Computed values

Compound; Theory; Remark; Interfacial work of separation [J m⁻²]
Cmcm ZrSi2(001) on P21/c ZrO2(110); r²SCAN+rVV10; this method failed a lab check: work of separation; 1.43